We ran DD-r2SCAN on an Au-for-Zr substitution (AuZr) in m-ZrO₂ (total magnetic moment 1 μB for q = +2 and 0 μB for q = +1, metastable configuration at q = +1) (remark: the host also self-traps holes; from an extrapolated curve; such barriers missed their lab check, and real ones can be far lower) and found that its classical barrier for hole capture at charge state +1 (configuration-coordinate diagram) is 0.03 eV and its Marcus-theory energy barrier to hole capture, initial charge +1 is 0.04 eV.